Calculated properties

r2SCAN run on Co3AlSi5 (Imm2) finished: average vacancy-set energy = 1.36 eV
r2SCAN run on MnFe14Co (Cmmm) finished: average vacancy-set energy = 1.91 eV
r2SCAN run on FePt5Ga2 (Cmmm) finished: average vacancy-set energy = 0.87 eV
r2SCAN+rVV10 run on AgSb (Pmma) finished: average vacancy-set energy = 0.58 eV
r2SCAN run on Sr3Ag2In9 (Immm) finished: average vacancy-set energy = 0.78 eV
r2SCAN run on LaMg2Ni (Cmcm) finished: average vacancy-set energy = 1.44 eV
r2SCAN run on FeSn3 (Cmce) finished: average vacancy-set energy = 0.71 eV
r2SCAN run on Sc3Fe8Al (R3m) finished: average vacancy-set energy = 2.09 eV